Simulation summary

tetragonal ZrScSi<sub>2</sub>As<sub>2</sub> (space group P4mm) by DFT-HSE06 (remark: without LO-TO splitting) -> highest zone-center phonon 296 cm⁻¹
Hf3TiCN3 (space group I4mm) by DFT-r2SCAN -> density of states within about 0.2 eV of the Fermi level 0.285 states/eV per atom